## silicon carbide in P3m1
evGW0@r2SCAN results
calculated smallest direct gap: 4.060 eV
experiment: SiC (3C, F-43m): smallest direct gap 6.0 eV (298 K)